We ran RPBE on rescaled r²SCAN geometries on an excess oxygen atom in a-Ta<sub>2</sub>N (saddle point that sets the percolation threshold energy in one cell, nearby Ta at 1.92, 1.97 and 2.03 Å, not ZPE-corrected) (remark: not checked against measurements; for H in metallic glasses such barriers are mostly above the measured ones; a learned potential made the glass) and found that its per-atom permeation barrier with respect to gaseous triplet O<sub>2</sub> is -1.43 eV.

When an excess chlorine atom in a-Ti<sub>35</sub>Si<sub>22</sub>N<sub>43</sub> (in one cell, at the highest saddle of the easiest endless path, with nearby atoms Ti 2.37, Ti 2.38, N 2.42, N 2.42, Ti 2.44, N 2.49, Ti 2.55 Å away, without zero-point energy) is calculated with PBEsol on rescaled r²SCAN geometries (remark: not checked against measurements; for H in metallic glasses such barriers are mostly above the measured ones; a learned potential made the glass), the per-atom permeation barrier relative to gaseous Cl<sub>2</sub> is 2.56 eV.

When an excess oxygen atom in a-Ru<sub>72</sub>B<sub>28</sub> (in one cell, at the highest saddle of the easiest endless path, with nearby atoms Ru 1.94, Ru 1.95, Ru 2.00, Ru 2.46 Å away, without zero-point energy) is calculated with PBEsol on rescaled r²SCAN geometries (remark: not checked against measurements; for H in metallic glasses such barriers are mostly above the measured ones; a learned potential made the glass), the per-atom permeation barrier with respect to gaseous triplet O<sub>2</sub> is 1.03 eV and the E<sub>a</sub>,diff is 1.53 eV.

When an extra H atom in amorphous Ti37Al27C36 (mean over cells, without zero-point energy) is calculated with RPBE on rescaled r²SCAN geometries (remark: not checked against measurements; for H in metallic glasses such barriers are mostly above the measured ones; a learned potential made the glass), the per-atom permeation barrier relative to gaseous H<sub>2</sub> is 0.67 eV and the E<sub>a</sub>,diff is 0.93 eV.

We ran r2SCAN on an excess oxygen atom in a-TiSi (in one cell, at the highest saddle of the easiest endless path, with nearby atoms Si 1.70, Ti 2.05, Ti 2.21, Ti 2.44 Å away, without zero-point energy) (remark: not checked against measurements; for H in metallic glasses such barriers are mostly above the measured ones; a learned potential made the glass) and found that its per-atom permeation barrier with respect to gaseous triplet O<sub>2</sub> is -1.92 eV.

We ran r2SCAN on an extra H atom in amorphous Ta36Si14N50 (mean over cells, without zero-point energy) (remark: not checked against measurements; a cell of the glass isn't fully settled; for H in metallic glasses such barriers are mostly above the measured ones; a learned potential made the glass) and found that its per-atom permeation barrier relative to gaseous H<sub>2</sub> is 1.21 eV and its E<sub>a</sub>,diff is 1.76 eV.

When an excess boron atom in a-Ta<sub>2</sub>N (in one cell, at the highest saddle of the easiest endless path, with nearby atoms N 1.61, Ta 2.30, Ta 2.39, Ta 2.49, Ta 2.67, Ta 2.68 Å away, without zero-point energy) is calculated with PBEsol on rescaled r²SCAN geometries (remark: not checked against measurements; for H in metallic glasses such barriers are mostly above the measured ones; a learned potential made the glass), the activation energy of permeation (per atom, from α-rhombohedral B) is 1.12 eV and the E<sub>a</sub>,diff is 2.83 eV.

When an excess hydrogen atom in a-Ti<sub>42</sub>Si<sub>8</sub>N<sub>50</sub> (in one cell, at the highest saddle of the easiest endless path, with nearby atoms N 1.24, Ti 1.89, Ti 1.91, Ti 1.95 Å away, without zero-point energy) is calculated with PBEsol on rescaled r²SCAN geometries (remark: not checked against measurements; for H in metallic glasses such barriers are mostly above the measured ones; a learned potential made the glass), the per-atom permeation barrier relative to gaseous H<sub>2</sub> is 1.26 eV and the E<sub>a</sub>,diff is 1.64 eV.

We ran RPBE on rescaled r²SCAN geometries on an excess oxygen atom in a-Ta<sub>4</sub>N (saddle point that sets the percolation threshold energy in one cell, nearby Ta at 1.99, 2.00 and 2.09 Å, not ZPE-corrected) (remark: not checked against measurements; for H in metallic glasses such barriers are mostly above the measured ones; a learned potential made the glass) and found that its per-atom permeation barrier with respect to gaseous triplet O<sub>2</sub> is -1.41 eV and its E<sub>a</sub>,diff is 2.14 eV.

When an excess nitrogen atom in a-TiSi (no ZPVE, mean of per-cell values) is calculated with PBEsol on rescaled r²SCAN geometries (remark: not checked against measurements; for H in metallic glasses such barriers are mostly above the measured ones; a learned potential made the glass), the per-atom permeation barrier relative to gaseous N<sub>2</sub> is -0.09 eV.

We ran r2SCAN on an excess oxygen atom in a-Ir<sub>45</sub>Ta<sub>55</sub> (no ZPVE, mean of per-cell values) (remark: not checked against measurements; for H in metallic glasses such barriers are mostly above the measured ones; a learned potential made the glass) and found that its per-atom permeation barrier with respect to gaseous triplet O<sub>2</sub> is -1.51 eV.

When an excess oxygen atom in a-WSi<sub>2</sub> (in one cell, at the highest saddle of the easiest endless path, with nearby atoms Si 1.63, W 2.09, Si 2.14 Å away, without zero-point energy) is calculated with RPBE on rescaled r²SCAN geometries (remark: not checked against measurements; for H in metallic glasses such barriers are mostly above the measured ones; a learned potential made the glass), the per-atom permeation barrier with respect to gaseous triplet O<sub>2</sub> is -0.23 eV and the E<sub>a</sub>,diff is 2.13 eV.

When an extra F atom in amorphous Ta36Si14N50 (in one cell, at the highest saddle of the easiest endless path, with nearby atoms Ta 2.05, Si 2.09, Ta 2.09, N 2.27, N 2.31, Ta 2.55 Å away, without zero-point energy) is calculated with PBEsol on rescaled r²SCAN geometries (remark: not checked against measurements; for H in metallic glasses such barriers are mostly above the measured ones; a learned potential made the glass), the per-atom permeation barrier relative to gaseous F<sub>2</sub> is -1.12 eV and the E<sub>a</sub>,diff is 2.68 eV.

We ran r2SCAN on an excess hydrogen atom in a-Ru<sub>50</sub>Ta<sub>50</sub> (no ZPVE, mean of per-cell values) (remark: this method missed its lab check on diffusion barriers; for H in metallic glasses such barriers are mostly above the measured ones; a learned potential made the glass) and found that its per-atom permeation barrier relative to gaseous H<sub>2</sub> is 0.22 eV and its E<sub>a</sub>,diff is 0.55 eV.

When an excess hydrogen atom in a-Pd<sub>80</sub>Si<sub>20</sub> (saddle point that sets the percolation threshold energy in one cell, nearby Pd at 1.74, 1.75 and 1.82 Å, not ZPE-corrected) is calculated with r2SCAN (remark: this method missed its lab check on diffusion barriers; for H in metallic glasses such barriers are mostly above the measured ones; a learned potential made the glass), the per-atom permeation barrier relative to gaseous H<sub>2</sub> is 0.20 eV and the E<sub>a</sub>,diff is 0.36 eV.

We ran RPBE on rescaled r²SCAN geometries on an excess nitrogen atom in a-W<sub>2</sub>N (no ZPVE, mean of per-cell values) (remark: not checked against measurements; the glass itself settled at a saddle, which makes this unsure; leaves out a cell with no converged saddle; exchange with the host's own atoms wasn't searched, and may be easier; for H in metallic glasses such barriers are mostly above the measured ones; a learned potential made the glass) and found that its per-atom permeation barrier relative to gaseous N<sub>2</sub> is 1.49 eV.

We ran PBEsol on rescaled r²SCAN geometries on an excess carbon atom in a-TaN (in one cell, at the highest saddle of the easiest endless path, with nearby atoms N 1.37, Ta 2.04, Ta 2.26, Ta 2.27 Å away, without zero-point energy) (remark: not checked against measurements; for H in metallic glasses such barriers are mostly above the measured ones; a learned potential made the glass) and found that its activation energy of permeation (per atom, from diamond) is 3.34 eV and its E<sub>a</sub>,diff is 3.38 eV.

When an excess oxygen atom in a-Ta<sub>50</sub>C<sub>25</sub>N<sub>25</sub> (no ZPVE, mean of per-cell values) is calculated with PBEsol on rescaled r²SCAN geometries (remark: not checked against measurements; a saddle's energy may be too low, if the glass itself settled; for H in metallic glasses such barriers are mostly above the measured ones; a learned potential made the glass), the per-atom permeation barrier with respect to gaseous triplet O<sub>2</sub> is -1.39 eV.

We ran RPBE on rescaled r²SCAN geometries on an excess nitrogen atom in a-Ta<sub>4</sub>N<sub>5</sub> (no ZPVE, mean of per-cell values) (remark: not checked against measurements; an unconverged hop may be higher; exchange with the host's own atoms wasn't searched, and may be easier; for H in metallic glasses such barriers are mostly above the measured ones; a learned potential made the glass) and found that its per-atom permeation barrier relative to gaseous N<sub>2</sub> is 2.24 eV.

When an extra H atom in amorphous MoN (mean over cells, without zero-point energy) is calculated with r2SCAN (remark: not checked against measurements; an unconverged hop may be higher; for H in metallic glasses such barriers are mostly above the measured ones; a learned potential made the glass), the per-atom permeation barrier relative to gaseous H<sub>2</sub> is 1.05 eV and the E<sub>a</sub>,diff is 1.38 eV.

When an excess hydrogen atom in a-Ta<sub>4</sub>N<sub>5</sub> (in one cell, at the highest saddle of the easiest endless path, with nearby atoms N 1.35, Ta 1.91, Ta 2.03 Å away, without zero-point energy) is calculated with PBEsol on rescaled r²SCAN geometries (remark: not checked against measurements; for H in metallic glasses such barriers are mostly above the measured ones; a learned potential made the glass), the per-atom permeation barrier relative to gaseous H<sub>2</sub> is 1.07 eV and the E<sub>a</sub>,diff is 1.67 eV.

We ran PBEsol on rescaled r²SCAN geometries on an extra F atom in amorphous Mo2C (in one cell, at the highest saddle of the easiest endless path, with nearby atoms Mo 2.04, Mo 2.06, Mo 2.24, Mo 2.36, Mo 2.49 Å away, without zero-point energy) (remark: not checked against measurements; an unconverged hop may be higher; for H in metallic glasses such barriers are mostly above the measured ones; a learned potential made the glass) and found that its per-atom permeation barrier relative to gaseous F<sub>2</sub> is 0.74 eV.

When an excess oxygen atom in a-Ru<sub>37</sub>Ta<sub>37</sub>N<sub>26</sub> (in one cell, at the highest saddle of the easiest endless path, with nearby atoms Ru 2.01, Ta 2.01, Ta 2.02 Å away, without zero-point energy) is calculated with r2SCAN (remark: not checked against measurements; for H in metallic glasses such barriers are mostly above the measured ones; a learned potential made the glass), the per-atom permeation barrier with respect to gaseous triplet O<sub>2</sub> is -0.85 eV and the E<sub>a</sub>,diff is 2.93 eV.

When an extra F atom in amorphous Ta2N (in one cell, at the highest saddle of the easiest endless path, with nearby atoms Ta 2.08, Ta 2.10, Ta 2.12, N 2.38, Ta 2.54 Å away, without zero-point energy) is calculated with PBEsol on rescaled r²SCAN geometries (remark: not checked against measurements; for H in metallic glasses such barriers are mostly above the measured ones; a learned potential made the glass), the per-atom permeation barrier relative to gaseous F<sub>2</sub> is -0.68 eV.